Calculated properties

diffusion of the pair of substitutional S and a vacancy on Co sites in bulk CoSi2
functional: DFT-r2SCAN
remark: this method missed its lab check; a path might leave an antisite behind
E_mig: 2.41 eV

RuTi in Pm-3m, Re migration by the vacancy mechanism, on Ru's site, paired with a vacancy of Ru
functional: PBEsol on r2SCAN geometries
remark: not checked against measurements; activation energies built on it missed their lab check
migration barrier in all three dimensions: 4.45 eV
highest saddle-point energy for solute jumps, relative to the most stable solute–vacancy pair: 4.45 eV